Zr3CuAl3Si2 in P-62m, no. 189 by PET-MAD-S 1.6 (machine-learned potential) -> energy of formation -0.7 eV per atom
Ti2FeIr2PdAl2 in P-4m2, no. 115, ε_biax = -2% in the (001) plane by r²SCAN -> density of states within about 0.2 eV of the Fermi level 0.391 states/eV per atom, spin polarisation near the Fermi level 32.90 %, largest spin moment on one atom 1.368 μB, energy relative to the unstrained cell 5.615 meV/atom, mean in-plane stress, positive in tension -2.839 GPa
CoAsS in Pmn21 by HSE06 -> calculated band gap 0.8 eV [lab value: CoAsS (cobaltite, Pca21): band gap = 0.6 eV (298 K)]
Ta4CuAu2 in Cmmm, no. 65, at the lattice parameters of Ta4CuNi2 by HSE06 (remark: without LO-TO splitting) -> top optical phonon 372 cm⁻¹
Nb2Pd in P4/nmm, at 2 GPa by HSE06 -> volume 17 Å³ per atom
Na2ScO6Cl in R-3, no. 148 by SOGGA (remark: doubtful) -> static permittivity 33
SrCdSi in I-4m2, on the lattice of SrAgSi by r²SCAN -> resistivity times mean free path, ρλ (along c) 72.51 10⁻¹⁶ Ω m²
AgCuScAlS4 in I-4, no. 82 by r²SCAN -> hole mass (harmonic mean over directions) 1.501 m_e, highest zone-centre vibration of the computed cell 419.2 cm⁻¹, energy of mixing from AgCuAl2S4 and AgCuSc2S4 in the I-42m structure -5.880 meV/atom
K3AgC4N4 in R3c, no. 161 by r2SCAN+D3(BJ)-ATM -> lowest optical phonon at the zone centre (negative if imaginary) 43.30 cm⁻¹, mean electronic relative permittivity 2.432, long-wavelength refractive index (mean over directions) 1.560, birefringence (extraordinary less ordinary index) -0.012
La2RhPd in Amm2, no. 38 by PBEsol -> density of states within about 0.2 eV of the Fermi level 0.600 states/eV per atom, mean Fermi velocity 5.079 10⁵ m/s, shear modulus (Hill average) 19.28 GPa, Young's modulus (Hill average) 53.65 GPa, Drude plasma energy (mean over directions) 4.495 eV, resistivity times mean free path, ρλ (mean over directions) 13.76 10⁻¹⁶ Ω m²
CuPF6 in Fm-3m, no. 225 by optB88-vdW -> volume 15 Å³ per atom
VRu3 in Pmm2, no. 25 by MACE-MPA-0 (machine-learned potential) -> bulk modulus 290 GPa
CsMgZn3P3 in Pmm2 by MACE-MPA-0 (machine-learned potential) (remark: without LO-TO splitting) -> top optical phonon 359 cm⁻¹
Ca4Ni in Pm-3m by PBEsol -> volume 33 Å³ per atom
Al4P2AsSb in I-42m, no. 121 by PET-OMAD-S (machine-learned potential) -> volume 23 Å³ per atom
Al2CS in P-4m2, no. 115 by PET-OMat-S (machine-learned potential) -> bulk modulus 112 GPa
zinc-blende AlP in F-43m by rSCAN -> volume 20 Å³ per atom
Sn3S2Se4 in P-3m1, no. 164 by HSE06+D3 -> calculated smallest direct gap 1.862 eV
MgZrFe4 in F-43m by MS0 -> net moment 1.1 μB per atom
Cd6Te5Se in P31m, no. 157 by PET-MAD-S 1.6 (machine-learned potential) -> shear modulus (Hill average) 12.91 GPa, Young's modulus (Hill average) 34.90 GPa, highest zone-centre vibration of the computed cell 168.7 cm⁻¹, energy of mixing from CdSe and CdTe in the P63mc structure 4.949 meV/atom, Poisson's ratio (Hill average) 0.351, longitudinal speed of sound in a polycrystal 3.160 km/s
Al4SiGe3P4 in Cm, +1% biaxial strain in the (001) plane by MACE-MPA-0+D3(BJ) (machine-learned potential) -> volume 21 Å³ per atom
Ca2PdPt in Fm-3m, no. 225 by r²SCAN -> density 7.539 g/cm³, mean distance to the nearest neighbour 3.011 Å, lattice constant a 6.954 Å, mean distance from the Pt site to its 8 nearest neighbours 3.011 Å
CsIrS2 in R-3m by PBEsol -> static permittivity 13
BaMgPt2Al in I-4m2, no. 119 by PET-MAD-S 1.6 (machine-learned potential) (remark: without LO-TO splitting) -> top optical phonon 286 cm⁻¹